{"compound": "orthorhombic Se3 Te1 W2", "space_group": "No. 25", "method": "PET-OMat-S+D3(BJ) (machine-learned potential)", "G_Hill [GPa]": 34.12, "polycrystalline Young's modulus (Hill) [GPa]": 84.36, "relative energy vs. Pmn21 ordering [meV/atom]": 1.121, "Hill-averaged Poisson ratio": 0.236}
{"compound": "trigonal Cd4 Hg1 S5", "space_group": "No. 156", "system": "-1.6% strain applied along the [0001] axis", "method": "PBEsol+D3(BJ)", "theoretical VBM–CBM gap [eV]": 0.77}